Computed values

- Co [P63/mmc], cleavage through a sheet of interstitial C in the (0001) plane, 4.78 C per nm² or 1 per 4 primitive cells of the plane, neutral cell, cut between atomic planes 1.98 Å apart: r2SCAN+rVV10 on rescaled PBEsol geometries (remark: not checked against measurements) rigid ΔW_sep per C atom (doped minus pure crystal) 0.42 eV, critical cleavage stress σc for rigid separation, estimated at the PBEsol peak-stress opening 39.6 GPa, relative change in maximum cleavage stress compared with the pristine crystal, estimated at the PBEsol peak-stress separation 7.5 %
- Al [#225], cleavage fracture along a (111) sheet of C_i defects, Γ_C = 3.63 nm⁻² (1 per 4 primitive 2D cells), cell charge q = 0, cleaved between atomic planes spaced by 2.30 Å: r²SCAN (remark: not checked against measurements) rigid ΔW_sep per C atom (doped minus pure crystal) 0.61 eV, maximum traction under rigid separation 14.7 GPa, relative change in peak traction with respect to the pure crystal 8.3 %